DFT results

compound  symmetry  functional  mixing energy relative to ScPtSb and ScPtBi in the F-43m structure [meV/atom]
Sc2Pt2BiSb  P-4m2  BEEF-vdW  2.893